First-principles data

At the PET-MAD-S 1.6 (machine-learned potential) level, Zn$_2$Ba$_2$AsSbF$_2$ (P4mm) shows a volume of 22.8 Å³/atom.

At the vdW-DF3-opt1 level, Cd$_3$MgBa$_2$Ge$_4$ (C222) shows a volume of 24.3 Å³/atom.

At the PBEsol level, ScGa$_2$AsS$_3$ (Cm) shows a mean electron mass of 0.39 m_e.

According to r²SCAN, 3C-SiC (F$\bar{4}$3m) has a lattice constant a of 4.356 Å, a density of 3.221 g/cm³, a mean distance to the nearest neighbour of 1.886 Å and a mean distance from Si to its 4 nearest neighbours of 1.886 Å. When SiC (F-43m) is measured, a = 4.359 Å (3C, 300 K) and the density is 3.15 g/cm³ (beta, single crystal).